Computed values

Calculations on a HfS₂/CuInP₂Se₆ heterostructure (monolayer on polar monolayer) (√3×√3 overlayer rotated by 30° on a 1×1 polar layer strained to match it, the polar layer's out-of-plane polarization pointing away from HfS₂, which sits on the face lacking Cu) with rev-vdW-DF2 with spin-orbit coupling (remark: not checked against measurements) yield a valence band offset (HfS2's edge minus the polar layer's) of -0.787 eV, a valence band edge of HfS2 relative to the vacuum below the polar layer of -6.032 eV, a conduction band offset (HfS2's edge minus the polar layer's) of -0.609 eV and a conduction band edge of HfS2 relative to the vacuum below the polar layer of -4.927 eV.
Calculations on monolayer GaSe-type InS on a polar monolayer of α-In2Se3-type In2S3 (1×1 on 1×1 cells, the polar layer strained to fit, the polar layer's dipole away from GaSe-type InS, which lies on its sixfold side) with r2SCAN+rVV10 (remark: not checked against measurements) yield a valence band offset (GaSe-type InS's edge minus the polar layer's) of 0.786 eV, a valence band edge of GaSe-type InS relative to the vacuum below the polar layer of -4.978 eV, a conduction band offset (GaSe-type InS's edge minus the polar layer's) of 1.263 eV and a conduction band edge of GaSe-type InS relative to the vacuum below the polar layer of -2.825 eV.